DFT results

Formula, Space group, Case, Theory, Remark, Result
PdLaGeP, P4/nmm, -, optPBE-vdW, -, average volume per atom 21.9 Å³/atom
Sr4SiGeO8, F222, shear strain of +1.5% between the [100] and [001] directions, HSE06, -, min. optical phonon freq. at Γ (imag. as negative) 72.62 cm⁻¹
Zn2HgCdSe4, P3m1, -, PET-OMAD-S+D3(BJ) (machine-learned potential), -, average volume per atom 24.5 Å³/atom
Al5Ag2, C2/m, -, HISS, -, average volume per atom 16.8 Å³/atom
Au3ZnY2Mg2, I4mm, -, PET-MAD-S 1.6 (machine-learned potential), -, average volume per atom 20.4 Å³/atom
Al2Cu5Au, I4/mmm, -, PBEsol, -, min. optical phonon freq. at Γ (imag. as negative) 81.11 cm⁻¹; phonon-induced electrical resistivity parallel to the basal plane at room temperature 5.242 micro-ohm cm; phonon resistivity ρph parallel to c at room temperature 6.271 micro-ohm cm; electron-phonon interaction constant lambda 0.315; 300 K electron mean free path 14.48 nm
Rh5Mg, P-62m, using the MgCu5 cell parameters, PBEsol, -, phonon-induced electrical resistivity parallel to the basal plane at room temperature 20.78 micro-ohm cm; phonon resistivity ρph parallel to c at room temperature 13.93 micro-ohm cm; electron-phonon interaction constant lambda 0.179; 300 K electron mean free path 8.467 nm
CsSbS2, R3m, -, mTASK, -, calculated lowest direct band-gap energy E_dir 1.986 eV
FeIrSrB2, I-4m2, -, RPA@PBEsol, doubtful: it includes the strain energy of another functional's geometry, E_form -0.33 eV atom⁻¹
AlIn3PAs3, R3m, "[1-100] axis strained by +3%, remaining dimensions unchanged", r2SCAN+D4, -, "elastic strain energy 8.256 meV per atom; σ (uniaxial, tension positive) 3.314 GPa"
Y3MgN, Pm-3m, -, r2SCAN, without LO-TO splitting, top zone-centre optical mode 328 cm⁻¹
Sc2Sr3O7, I4/mmm, -, LDA, -, average volume per atom 13.7 Å³/atom
PdIn7Au4, P-43m, -, OFR2, -, average volume per atom 22.4 Å³/atom
La6Sb2BiAs3, C2, -, r2SCAN, -, E_form -1.63 eV atom⁻¹
AuCo4Ti, F-43m, -, PBEsol+SOC, doubtful, net spin moment 0.79 Bohr magnetons per atom
ScNiAl, P63/mmc, -, SG4, -, average volume per atom 15.6 Å³/atom
Na2K4AsSb, P-6m2, -, HSE06, without LO-TO splitting, top zone-centre optical mode 169 cm⁻¹
RbIO3, Pmn2_1, -, G0W0+BSE, -, power reflection coefficient at 589 nm 11.96 %; refractive index at 589 nm 2.058
TiPdZnIn, F-43m, -, r2SCAN+D3(BJ)-ATM+SOC, -, E_form -0.38 eV atom⁻¹
Al2In2N3As, Pm, -, r2SCAN, -, N(E) within ~0.4 eV of EF 0.085 states/eV per atom; Γ-point frequency of the computational cell's topmost phonon branch 635.1 cm⁻¹
PtZrTiS6, P3m1, -, rVV10, -, ρ 4.686 g/cc; avg. NN distance rNN 2.491 Å; a 3.592 Å; c-axis length 16.70 Å; avg. NN distance at the Ti site (6 neighbors) 2.481 Å
GaMoOCl4, C2, -, PBEsol+DMFT, -, maximum long-time d-shell magnetic moment in the paramagnetic phase 0.872 Bohr magnetons; maximum short-time (τ = 0) d-shell moment 1.705 Bohr magnetons
Ni5GeSn, P4/mmm, -, PBEsol, -, E_form -0.21 eV atom⁻¹
Cu4RhMo, F-43m, -, SCAN, -, average volume per atom 12.3 Å³/atom
GaAlP2, P3m1, +2.4% shear strain between [1-100] and [0001], PBEsol, -, elastic strain energy 1.409 meV per atom; shear stress σs 0.929 GPa
Mo2Cr3Fe, R-3m, +1.5% uniaxial strain along [11-20], HSE06, -, calculated energy band gap 0.00 eV
AlZnNi3La, P2/m, -, r2SCAN+SOC, -, N(E) within ~0.2 eV of EF 0.706 states/eV per atom
NaAlS2, P-3m1, -, GW (G₀W₀@HSE06), -, calculated energy band gap 4.58 eV
PbZr2GeS6Se2, Cm, -, PET-OMat-S+D3(BJ) (machine-learned potential), without LO-TO splitting, top zone-centre optical mode 510 cm⁻¹
Ga5PBi2Sb2, R3m, -, PBEsol, -, N(E) within ~0.2 eV of EF 0.092 states/eV per atom
Ga3Al2BP6, Pmm2, -, PBEsol, without LO-TO splitting, top zone-centre optical mode 622 cm⁻¹
Pt2Ge3S2Se3, R3m, at 0.5 GPa, PBEsol, without LO-TO splitting, top zone-centre optical mode 236 cm⁻¹